Formula & Method & Spacing [Å] \\
\hline
V(110) on Sr2TiO4(001) (K2NiF4 structure) & r2SCAN+rVV10 & 2.25 \\